Relaxed structures from a DFT study of interstitial C near the interface of amorphous Al2O3 on amorphous InGaZn4O7

They can include metastable forms and reference structures, such as a clean host or a free molecule. Learned potentials proposed many of the starting structures, and made any amorphous part.

A periodic cell (Al52CGa11In11O155Zn44), relaxed in r2SCAN:
274
Lattice="11 0 0 0 11 0 0 0 25.5228" pbc="T T T"
Al 3.616 1.355 0.062
Zn 3.562 4.398 0.057
Zn 0.55 1.329 0.221
O 5.515 3.895 0.177
O 8.555 7.748 0.17
Al 10.683 4.574 0.361
Zn 2.228 6.989 0.411
Zn 5.082 8.633 0.395
Ga 6.637 0.5 0.529
Zn 10.507 7.901 0.454
O 6.997 9.729 0.585
In 7.557 5.808 0.676
O 3.204 8.852 0.799
Zn 8.609 2.3 1.438
O 2.985 5.603 1.443
O 6.002 7.193 1.434
O 3.944 1.874 1.717
O 10.415 1.556 1.837
O 6.864 1.368 2.13
O 7.751 3.979 2.069
O 10.851 4.467 2.149
O 0.876 7.601 2.084
In 7.743 8.445 2.123
In 5.688 3.197 2.289
Zn 4.454 6.517 2.396
Zn 1.352 5.694 2.595
O 8.685 6.589 2.554
Zn 2.361 8.905 2.65
Zn 10.73 10.885 2.792
O 9.543 9.356 2.93
O 1.674 10.686 3.014
Ga 3.047 0.954 3.074
Zn 0.331 2.766 3.174
O 4.848 4.874 3.336
Zn 10.483 7.681 3.525
In 8.942 4.812 3.639
O 3.793 7.911 3.626
O 6.952 9.594 3.639
O 2.155 2.433 3.822
O 4.404 10.982 3.83
Zn 6.305 0.63 3.867
O 5.483 2.518 4.388
Zn 5.271 8.956 4.439
O 1.95 5.469 4.451
Ga 8.646 10.022 4.584
O 10.193 3.356 4.706
In 3.413 3.845 4.702
O 10.276 0.165 4.769
Zn 5.72 5.749 4.841
O 0.921 8.365 4.832
O 9.965 6.289 5.016
Zn 2.606 7.305 5.083
O 7.556 5.022 5.263
Zn 0.984 10.305 5.256
O 7.675 0.441 5.351
O 6.34 7.391 5.54
Zn 4.305 0.511 5.718
In 0.376 4.819 5.751
O 8.925 8.626 5.752
Zn 9.432 1.598 5.877
Ga 8.112 6.865 5.884
O 4.647 4.664 6.122
O 2.445 0.234 6.153
In 6.446 3.248 6.179
O 5.099 9.763 6.204
O 1.857 3.619 6.648
In 10.743 7.918 6.585
O 3.253 7.753 6.836
Zn 6.674 10.793 6.919
O 5.421 1.459 7.036
Zn 1.55 1.675 6.973
O 8.208 2.488 7.116
Zn 5.357 8.158 7.236
O 0.585 6.156 7.435
O 0.732 9.533 7.38
Zn 2.798 9.616 7.421
O 10.718 1.528 7.527
O 8.75 6.875 7.683
Zn 4.684 5.096 8.024
O 6.261 4.033 8.223
Zn 2.379 6.781 8.225
O 6.819 9.587 8.421
Zn 9.715 2.884 8.508
Ga 2.012 3.839 8.531
O 5.594 6.76 8.51
Zn 4.261 1.201 8.581
Zn 0.024 10.885 8.556
Zn 7.012 2.322 8.748
O 2.543 2.083 8.758
Zn 7.312 5.644 8.809
Zn 10.258 5.716 8.934
O 3.868 10.305 8.906
In 8.446 8.487 9.134
O 3.117 5.15 9.171
O 8.801 4.484 9.308
O 0.424 3.993 9.434
O 9.516 10.199 9.653
O 2.26 7.799 9.798
O 5.764 1.32 9.896
O 8.581 2.063 10.043
Zn 5.748 10.206 10.033
O 10.317 7.248 10.14
O 1.184 10.974 10.146
O 7.547 7.085 10.374
Zn 5.574 7.325 10.359
In 2.863 9.613 10.671
Ga 8.556 0.399 10.81
In 2.131 1.678 10.88
Ga 0.95 7.36 10.974
O 3.736 3.027 11.088
Ga 8.408 3.695 11.058
O 4.774 8.871 11.232
Zn 3.539 5.071 11.315
Zn 10.808 10.053 11.307
Ga 5.428 2.402 11.35
O 6.593 3.852 11.382
Zn 0.418 4.391 11.391
O 7.17 10.416 11.377
Zn 8.923 6.965 11.747
O 9.584 4.943 11.808
O 3.381 0.288 11.883
O 5.092 6.222 11.901
O 1.43 5.931 12.05
O 1.149 8.875 12.012
O 9.834 0.47 12.121
O 0.819 2.662 12.219
O 9.348 8.687 12.612
Zn 6.453 5.246 12.819
O 8.486 2.622 12.852
Zn 4.739 7.843 12.962
Zn 7.693 9.584 13.019
O 5.639 1.591 13.142
Ga 10.214 2.005 13.095
C 3.498 4.386 13.213
Al 4.107 0.479 13.433
O 7.998 6.256 13.604
Zn 10.952 8.72 13.64
Zn 9.612 5.248 13.763
O 2.957 7.555 13.83
Al 1.75 6.258 13.886
Ga 7.213 2.385 14.126
O 2.508 4.568 14.067
O 6.347 8.335 14.123
Zn 1.593 2.431 14.201
Zn 4.555 3.066 14.169
O 0.048 6.814 14.214
O 0.111 1.2 14.444
O 3.242 1.565 14.444
O 10.537 3.743 14.376
O 6.415 4.055 14.438
O 4.235 9.943 14.356
O 7.209 10.659 14.623
Al 2.848 8.904 14.942
O 1.232 9.628 14.853
Al 7.57 7.305 14.981
Al 5.799 9.754 15.27
Al 0.338 10.968 15.595
O 7.849 1.877 15.803
O 1.68 5.956 15.846
O 9.041 7.778 15.908
Al 8.124 0.162 16.014
O 4.293 5.677 15.968
Al 0.068 6.757 16.021
O 9.698 10.379 15.995
Al 10.773 3.804 16.092
Al 5.911 4.777 16.074
O 1.526 3.236 16.193
O 4.604 3.256 16.17
Al 2.892 4.499 16.159
O 6.765 6.39 16.231
O 5.328 0.15 16.573
O 10.085 5.413 16.599
O 3.171 8.357 16.585
O 6.393 8.905 16.719
Al 9.708 8.943 17.025
O 0.894 0.55 17.073
Al 4.843 1.775 17.116
O 7.395 4.171 17.05
O 0.321 8.188 17.095
O 9.885 2.895 17.252
Al 3.563 6.525 17.427
Al 1.631 2.003 17.52
Al 7.978 2.542 17.538
Al 8.578 5.353 17.59
O 7.734 0.001 17.759
Al 6.444 7.452 17.802
Al 1.914 8.635 17.843
O 3.29 1.533 17.944
O 3.018 4.774 17.915
Al 6.079 10.241 18.003
O 6.17 2.322 18.211
O 5.061 6.51 18.43
O 7.806 6.606 18.581
O 2.454 7.201 18.647
O 9.469 9.424 18.71
O 2.218 10.033 18.833
O 1.114 2.962 18.902
O 8.803 1.904 19.092
Al 10.221 3.076 19.105
O 9.197 4.579 19.137
O 5.957 8.801 19.085
O 5.087 0.126 19.346
Al 8.938 0.141 19.262
Al 3.329 0.337 19.256
Al 2.509 4.202 19.486
Al 5.752 3.095 19.724
O 3.949 3.126 20.088
O 6.471 4.687 20.073
O 1.137 5.3 20.084
Al 5.206 5.923 20.098
Al 10.007 8.499 20.096
Al 8.193 5.621 20.184
O 0.735 8.407 20.151
O 10.676 0.251 20.272
Al 2.033 6.963 20.353
Al 1.183 10.143 20.43
O 9.344 6.989 20.498
O 3.574 5.587 20.64
Al 5.036 8.643 20.592
O 7.751 10.809 20.575
O 2.445 0.42 20.794
Al 6.101 0.348 20.892
O 10.558 3.018 20.939
O 3.306 8.342 20.997
O 5.898 2.074 21.154
O 5.858 7.155 21.202
Al 0.577 4.359 21.436
Al 10.746 1.424 21.684
O 9.526 9.192 21.668
O 5.298 9.98 21.681
Al 4.241 2.643 21.845
O 2.202 3.753 22.047
O 8.368 5.546 22.052
O 1.833 6.64 22.156
Al 9.028 7.292 22.22
Al 8.403 10.484 22.246
O 0.951 10.068 22.37
O 9.233 1.132 22.535
Al 3.287 5.337 22.523
Al 2.351 0.319 22.594
O 3.961 1.15 22.767
O 4.717 4.09 22.813
Al 2.972 8.072 22.773
O 1.069 1.616 22.944
O 6.833 0.326 23.004
O 10.788 4.802 22.974
O 7.627 7.948 23.014
Al 5.973 7.219 23.101
O 4.21 6.829 23.172
O 10.439 7.491 23.296
O 7.549 3.375 23.408
Al 8.956 4.572 23.361
Al 10.615 9.311 23.393
Al 5.065 10.565 23.406
O 3.255 9.848 23.503
Al 7.898 1.658 23.569
Al 0.824 6.353 23.681
Al 1.649 3.26 23.787
O 8.961 9.951 23.913
Al 6.036 4.216 24.009
O 2.275 5.085 24.094
O 5.747 8.866 24.108
O 6.536 5.879 24.217
O 1.94 7.864 24.248
Al 7.695 8.892 24.57
O 3.036 2.741 24.76
Al 2.119 9.574 25.031
O 5.043 0.418 25.096
O 0.402 3.157 25.119
O 9.073 4.723 25.14
O 0.295 9.539 25.103
O 8.013 1.47 25.292
O 0.337 6.141 25.44
O 2.171 0.329 25.503

A periodic cell (Al52CGa11In11O155Zn44, charge +1, net moment 1 μB), relaxed in r2SCAN:
274
Lattice="11 0 0 0 11 0 0 0 25.5228" pbc="T T T"
Al 3.635 1.354 0.042
Zn 3.589 4.399 0.047
Zn 0.558 1.325 0.173
O 5.535 3.901 0.17
O 8.567 7.75 0.177
Al 10.69 4.579 0.349
Zn 2.275 6.952 0.348
Zn 10.524 7.9 0.424
Zn 5.098 8.638 0.38
Ga 6.656 0.5 0.525
O 7.015 9.731 0.588
In 7.564 5.816 0.658
O 3.217 8.838 0.785
Zn 8.62 2.315 1.412
O 2.991 5.598 1.439
O 6.01 7.198 1.437
O 3.964 1.866 1.705
O 10.42 1.552 1.807
O 6.884 1.363 2.133
O 7.749 3.986 2.052
O 10.842 4.466 2.14
O 0.863 7.599 2.084
In 7.741 8.447 2.123
In 5.703 3.184 2.263
Zn 4.459 6.514 2.377
Zn 1.343 5.696 2.554
O 8.69 6.595 2.57
Zn 2.35 8.882 2.594
Zn 10.671 10.887 2.748
Ga 3.045 0.941 3.03
O 9.528 9.347 2.966
O 1.652 10.669 3.014
Zn 0.312 2.763 3.151
O 4.841 4.852 3.301
Zn 10.456 7.649 3.489
In 8.914 4.803 3.631
O 3.778 7.906 3.607
O 6.95 9.607 3.641
O 2.138 2.403 3.791
O 4.385 10.975 3.829
Zn 6.306 0.634 3.87
O 5.488 2.502 4.378
O 1.923 5.452 4.43
Zn 5.248 8.977 4.377
In 3.399 3.825 4.636
Ga 8.634 10.009 4.613
O 10.16 3.349 4.685
O 10.267 0.164 4.769
Zn 5.73 5.707 4.793
O 0.9 8.375 4.826
O 9.916 6.315 5.032
Zn 2.574 7.286 5.032
Zn 1.044 10.327 5.043
O 7.545 4.988 5.279
O 7.656 0.421 5.395
O 6.338 7.361 5.475
Zn 4.27 0.477 5.716
In 0.333 4.814 5.707
O 8.875 8.647 5.845
Zn 9.388 1.56 5.905
Ga 8.1 6.845 5.896
O 4.614 4.644 6.073
O 2.401 0.164 6.157
In 6.417 3.224 6.178
O 5.09 9.732 6.181
O 1.76 3.507 6.571
In 10.738 7.954 6.555
O 3.202 7.715 6.802
Zn 1.447 1.577 6.934
Zn 6.63 10.752 6.945
O 5.368 1.435 7.044
O 8.171 2.481 7.148
Zn 5.238 8.05 7.069
O 0.514 6.138 7.398
Zn 2.741 9.577 7.432
O 10.658 1.456 7.581
O 0.743 9.393 7.59
O 8.67 6.84 7.73
Zn 4.623 5.076 7.96
O 6.192 4.023 8.227
Zn 2.252 6.794 8.184
Ga 1.86 3.752 8.413
O 5.558 6.746 8.424
Zn 9.655 2.865 8.528
O 6.763 9.663 8.535
Zn 4.178 1.179 8.554
Zn 0 10.827 8.623
O 2.481 2.067 8.846
Zn 6.954 2.324 8.768
Zn 7.246 5.613 8.844
Zn 10.172 5.72 8.898
O 3.811 10.287 8.913
O 2.991 5.063 8.987
In 8.384 8.491 9.099
O 0.32 3.983 9.367
O 8.729 4.472 9.365
O 9.482 10.138 9.714
O 2.355 7.668 9.847
O 5.628 1.429 9.933
O 8.524 2.04 10.068
Zn 5.54 7.653 10.066
Zn 5.705 10.37 10.124
O 10.359 7.138 10.226
O 1.116 10.927 10.242
O 7.447 7.127 10.401
In 2.798 9.581 10.657
Ga 8.545 0.38 10.83
In 2.08 1.639 10.951
Zn 3.036 4.852 10.963
Ga 1.017 7.246 11.013
Ga 8.377 3.659 11.105
O 4.762 8.891 11.232
Zn 0.28 4.365 11.331
O 4.624 5.995 11.325
Ga 5.369 2.499 11.403
O 3.627 3.113 11.437
O 6.572 3.915 11.43
Zn 10.75 9.95 11.403
O 7.129 10.477 11.458
Zn 8.899 6.973 11.737
O 3.416 0.265 11.827
O 9.524 4.941 11.858
O 1.615 5.732 11.996
O 1.185 8.778 12.011
O 0.685 2.658 12.126
O 9.762 0.401 12.203
C 5.218 6.246 12.347
O 9.427 8.657 12.65
O 8.437 2.607 12.915
Zn 6.711 5.111 13.04
O 5.571 1.633 13.126
Ga 10.176 1.967 13.135
Zn 4.884 8.156 13.057
Zn 7.854 9.705 13.071
Al 4.076 0.529 13.405
O 8.112 6.274 13.679
Zn 0.058 8.593 13.683
Zn 9.78 5.317 13.799
O 3.086 7.541 13.841
Zn 1.572 2.724 14.13
Al 2.065 6.083 14.054
Ga 7.136 2.212 14.168
Zn 4.354 3.199 14.18
O 2.786 4.433 14.207
O 0.282 6.694 14.223
O 6.524 8.485 14.153
O 3.16 1.638 14.315
O 4.308 9.965 14.312
O 0.219 1.247 14.408
O 10.589 3.74 14.401
O 6.272 3.926 14.475
O 7.248 10.867 14.613
O 1.299 9.633 14.813
Al 2.906 8.904 14.948
Al 7.66 7.371 15.02
Al 5.878 9.869 15.298
Al 0.422 0.002 15.547
O 7.907 1.941 15.853
O 9.161 7.807 15.881
O 4.38 5.679 16.019
O 1.861 6.025 15.974
O 9.76 10.413 15.957
Al 8.217 0.236 16.051
Al 10.803 3.785 16.13
Al 5.95 4.79 16.117
Al 0.216 6.748 16.06
O 4.578 3.238 16.209
Al 2.991 4.437 16.166
O 6.81 6.429 16.207
O 1.533 3.26 16.268
O 5.365 0.184 16.583
O 10.173 5.431 16.612
O 3.252 8.429 16.592
O 6.5 8.966 16.711
Al 9.804 8.981 17.009
O 0.943 0.536 17.059
O 7.443 4.217 17.056
O 0.41 8.223 17.079
Al 4.865 1.796 17.169
O 9.904 2.905 17.293
Al 3.562 6.488 17.427
Al 1.649 1.999 17.547
Al 8.006 2.584 17.583
Al 8.646 5.384 17.598
O 7.788 0.047 17.775
Al 6.467 7.48 17.793
Al 1.995 8.675 17.842
O 3.085 4.745 17.948
O 3.311 1.535 17.974
Al 6.138 10.275 18.02
O 6.204 2.366 18.233
O 5.083 6.543 18.431
O 7.839 6.633 18.565
O 2.48 7.217 18.639
O 9.526 9.452 18.694
O 1.137 2.94 18.949
O 2.265 10.051 18.863
O 8.824 1.934 19.141
Al 10.249 3.093 19.141
O 9.23 4.605 19.148
O 5.976 8.827 19.071
Al 8.986 0.168 19.281
Al 3.37 0.356 19.291
O 5.137 0.165 19.351
Al 2.538 4.19 19.503
Al 5.78 3.115 19.755
O 3.977 3.116 20.119
O 6.494 4.712 20.078
O 1.161 5.306 20.075
Al 5.222 5.943 20.089
Al 10.036 8.519 20.091
Al 8.208 5.646 20.181
O 0.762 8.418 20.163
O 10.71 0.269 20.284
Al 2.051 6.971 20.342
Al 1.218 10.152 20.444
O 9.358 7.015 20.493
O 3.598 5.591 20.646
Al 5.055 8.656 20.581
O 7.785 10.809 20.577
O 2.477 0.434 20.82
Al 6.142 0.362 20.908
O 10.569 3.042 20.974
O 3.327 8.349 20.993
O 5.939 2.088 21.181
O 5.878 7.174 21.196
Al 0.598 4.385 21.44
Al 10.771 1.441 21.697
O 9.559 9.206 21.672
O 5.312 9.994 21.674
Al 4.278 2.641 21.866
O 8.388 5.566 22.049
O 2.211 3.771 22.058
O 1.849 6.644 22.15
Al 9.047 7.309 22.216
Al 8.43 10.489 22.25
O 0.979 10.076 22.384
O 9.256 1.137 22.543
Al 3.307 5.348 22.52
Al 2.374 0.327 22.609
O 3.987 1.157 22.795
O 4.732 4.098 22.824
Al 2.988 8.081 22.761
O 6.853 0.329 22.997
O 1.09 1.621 22.965
O 10.807 4.828 22.979
O 7.646 7.962 23.009
Al 5.99 7.233 23.09
O 4.227 6.842 23.172
Al 8.976 4.584 23.349
O 10.45 7.504 23.306
O 7.57 3.389 23.401
Al 10.635 9.323 23.392
Al 5.085 10.567 23.403
O 3.279 9.852 23.507
Al 7.911 1.67 23.557
Al 0.831 6.362 23.668
Al 1.665 3.274 23.787
O 8.982 9.959 23.921
Al 6.059 4.228 24.001
O 2.3 5.104 24.103
O 5.769 8.875 24.105
O 6.549 5.893 24.213
O 1.945 7.877 24.233
Al 7.714 8.897 24.567
O 3.043 2.747 24.765
Al 2.133 9.575 25.022
O 5.064 0.412 25.099
O 0.411 3.164 25.113
O 9.083 4.732 25.133
O 0.31 9.553 25.11
O 8.017 1.481 25.283
O 0.357 6.144 25.438
O 2.192 0.325 25.517

A periodic cell (Al52CGa11In11O155Zn44, charge +1, net moment 1 μB), relaxed in r2SCAN:
274
Lattice="11 0 0 0 11 0 0 0 25.5228" pbc="T T T"
Al 3.625 1.353 0.056
Zn 3.562 4.386 0.056
Zn 0.556 1.324 0.223
O 5.516 3.888 0.178
O 8.564 7.751 0.179
Al 10.691 4.567 0.359
Zn 2.244 6.984 0.408
Zn 10.517 7.896 0.445
Zn 5.093 8.642 0.4
Ga 6.646 0.502 0.525
O 7.006 9.732 0.591
In 7.568 5.815 0.678
O 3.213 8.85 0.803
Zn 8.615 2.313 1.426
O 2.991 5.595 1.443
O 6.016 7.198 1.438
O 3.946 1.882 1.711
O 10.417 1.559 1.838
O 6.87 1.375 2.127
O 7.752 3.987 2.07
O 10.85 4.466 2.149
O 0.88 7.603 2.08
In 7.747 8.453 2.132
In 5.692 3.197 2.282
Zn 4.461 6.519 2.381
Zn 1.35 5.693 2.581
O 8.704 6.602 2.567
Zn 2.36 8.907 2.642
Zn 10.715 10.895 2.8
O 9.54 9.362 2.961
O 1.668 10.688 3.036
Ga 3.046 0.958 3.059
Zn 0.328 2.771 3.175
O 4.865 4.878 3.325
Zn 10.483 7.677 3.507
In 8.94 4.817 3.639
O 3.8 7.912 3.615
O 6.955 9.592 3.659
Zn 6.317 0.62 3.849
O 2.154 2.435 3.815
O 4.407 10.982 3.811
O 5.459 2.508 4.399
O 1.944 5.471 4.443
Zn 5.252 8.98 4.434
Ga 8.652 10.023 4.61
O 10.19 3.369 4.712
In 3.42 3.853 4.668
O 10.281 0.175 4.79
Zn 5.728 5.774 4.822
O 0.933 8.384 4.814
O 9.952 6.319 5.034
Zn 2.608 7.302 5.059
Zn 1.026 10.336 5.209
O 7.554 5.027 5.263
O 7.671 0.451 5.354
O 6.35 7.404 5.551
Zn 4.323 0.577 5.681
In 0.369 4.836 5.742
O 8.916 8.655 5.823
Zn 9.421 1.604 5.889
Ga 8.122 6.87 5.896
O 2.462 0.281 6.149
O 4.642 4.685 6.091
In 6.444 3.269 6.172
O 5.055 9.789 6.204
O 1.837 3.618 6.648
In 10.769 7.957 6.561
O 3.266 7.748 6.809
Zn 6.654 10.809 6.907
Zn 1.522 1.684 6.973
O 5.422 1.481 7.054
O 8.188 2.494 7.131
Zn 5.36 8.169 7.218
O 0.57 6.18 7.426
O 0.787 9.533 7.394
Zn 2.861 9.636 7.356
O 10.705 1.532 7.555
O 8.712 6.855 7.712
Zn 4.671 5.15 7.966
O 6.23 4.06 8.218
Zn 2.349 6.822 8.19
O 6.775 9.625 8.426
Zn 9.671 2.888 8.512
Ga 1.97 3.863 8.509
O 5.58 6.79 8.521
Zn 0.03 10.869 8.548
Zn 4.222 1.211 8.551
O 2.541 2.13 8.825
Zn 6.946 2.346 8.759
Zn 7.285 5.651 8.817
Zn 10.221 5.732 8.911
O 3.855 10.323 8.904
O 3.104 5.163 9.118
In 8.384 8.492 9.103
O 8.77 4.489 9.334
O 0.392 4.02 9.418
O 9.497 10.174 9.623
O 2.321 7.767 9.811
O 5.648 1.413 9.939
O 8.521 2.065 10.047
Zn 5.691 10.257 10.034
O 10.344 7.212 10.175
O 1.148 10.974 10.171
O 7.527 7.105 10.394
Zn 5.559 7.374 10.36
In 2.831 9.631 10.648
Ga 8.522 0.381 10.756
In 2.086 1.701 10.889
Ga 0.989 7.329 10.959
Ga 8.376 3.705 11.066
Zn 3.505 5.207 11.145
O 4.743 8.898 11.245
O 3.616 3.197 11.342
Zn 10.759 9.992 11.289
O 7.132 10.422 11.349
Ga 5.341 2.481 11.394
O 6.562 3.879 11.416
Zn 0.377 4.397 11.367
Zn 8.928 6.957 11.744
O 3.397 0.338 11.827
O 9.57 4.948 11.822
O 5.001 6.223 11.878
O 1.592 5.862 11.971
O 1.146 8.848 11.996
O 9.768 0.418 12.099
O 0.738 2.654 12.181
O 9.335 8.678 12.612
Zn 6.382 5.261 12.836
O 8.494 2.66 12.881
Ga 10.185 1.935 13.048
Zn 4.731 7.874 12.955
Zn 7.692 9.611 12.997
O 5.613 1.602 13.151
C 3.608 4.342 13.296
Al 4.078 0.473 13.404
O 7.96 6.217 13.609
Zn 10.949 8.708 13.63
O 2.48 4.442 13.836
Zn 9.546 5.164 13.78
O 2.965 7.523 13.835
Al 1.773 6.216 13.869
Ga 7.215 2.367 14.136
O 6.346 8.349 14.103
Zn 1.514 2.46 14.205
O 0.081 6.796 14.153
Zn 4.574 2.958 14.32
O 4.221 9.949 14.349
O 0.079 1.174 14.417
O 3.183 1.581 14.371
O 10.615 3.768 14.402
O 6.356 4.023 14.458
O 7.205 10.684 14.61
O 1.238 9.62 14.832
Al 2.845 8.885 14.936
Al 7.559 7.306 14.968
Al 5.801 9.767 15.263
Al 0.333 10.952 15.579
O 7.871 1.875 15.81
O 1.669 5.819 15.753
O 9.05 7.758 15.869
Al 8.133 0.154 16.015
O 4.27 5.632 15.987
Al 0.088 6.736 15.965
O 9.698 10.353 15.979
Al 10.836 3.839 16.12
Al 5.928 4.788 16.098
O 1.576 3.203 16.222
O 6.718 6.413 16.209
O 4.575 3.23 16.258
Al 2.926 4.439 16.292
O 5.334 0.15 16.578
O 10.118 5.43 16.622
O 3.166 8.317 16.575
O 6.413 8.911 16.706
O 7.427 4.189 17.037
Al 9.719 8.91 17.005
O 0.892 0.532 17.056
O 0.342 8.156 17.052
Al 4.863 1.746 17.2
O 9.918 2.926 17.256
Al 8.013 2.553 17.535
Al 3.594 6.531 17.459
Al 1.633 1.965 17.555
Al 8.628 5.338 17.618
Al 6.463 7.451 17.796
Al 1.912 8.623 17.842
O 7.747 10.99 17.757
O 3.292 1.506 17.978
O 3.024 4.793 17.993
Al 6.101 10.231 18.005
O 6.212 2.335 18.23
O 5.092 6.493 18.434
O 7.833 6.606 18.561
O 2.467 7.203 18.654
O 9.492 9.406 18.69
O 2.225 10.021 18.827
O 1.13 2.947 18.925
O 8.836 1.89 19.073
Al 10.242 3.069 19.12
O 5.955 8.791 19.076
O 9.206 4.567 19.16
O 5.114 0.135 19.34
Al 8.96 0.128 19.254
Al 3.347 0.303 19.278
Al 2.525 4.192 19.562
Al 5.79 3.096 19.747
O 3.985 3.115 20.108
O 6.492 4.692 20.082
O 1.132 5.303 20.092
Al 5.215 5.915 20.112
O 0.74 8.398 20.141
Al 10.011 8.491 20.093
Al 8.199 5.619 20.198
O 10.69 0.242 20.269
Al 2.03 6.962 20.359
Al 1.19 10.129 20.438
O 9.345 6.985 20.5
O 3.582 5.577 20.649
Al 5.045 8.633 20.595
O 7.773 10.796 20.567
O 2.46 0.396 20.801
Al 6.129 0.34 20.901
O 10.559 3.015 20.95
O 3.314 8.335 20.997
O 5.94 2.068 21.168
O 5.87 7.151 21.204
Al 0.562 4.369 21.445
Al 10.758 1.418 21.685
O 9.539 9.184 21.666
O 5.307 9.976 21.675
Al 4.287 2.627 21.859
O 2.193 3.763 22.031
O 8.373 5.547 22.061
O 1.84 6.641 22.161
Al 9.037 7.292 22.226
Al 8.419 10.476 22.245
O 0.961 10.058 22.371
O 9.244 1.125 22.532
Al 3.293 5.333 22.53
Al 2.364 0.309 22.598
O 3.981 1.137 22.765
O 4.727 4.086 22.818
Al 2.98 8.068 22.776
O 1.085 1.609 22.939
O 6.845 0.316 22.995
O 10.786 4.806 22.984
O 7.635 7.948 23.018
Al 5.982 7.217 23.109
O 4.22 6.824 23.173
O 10.446 7.49 23.304
O 7.555 3.372 23.411
Al 8.957 4.571 23.37
Al 10.627 9.308 23.399
Al 5.076 10.557 23.406
O 3.264 9.844 23.506
Al 7.907 1.654 23.564
Al 0.831 6.35 23.686
Al 1.655 3.253 23.779
O 8.974 9.948 23.914
Al 6.044 4.214 24.017
O 2.28 5.077 24.093
O 5.756 8.865 24.112
O 6.546 5.876 24.224
O 1.948 7.861 24.253
Al 7.706 8.893 24.573
O 3.046 2.733 24.744
Al 2.128 9.572 25.035
O 5.053 0.416 25.095
O 0.411 3.15 25.117
O 9.077 4.717 25.149
O 0.305 9.54 25.107
O 8.023 1.468 25.288
O 0.348 6.135 25.445
O 2.181 0.326 25.513
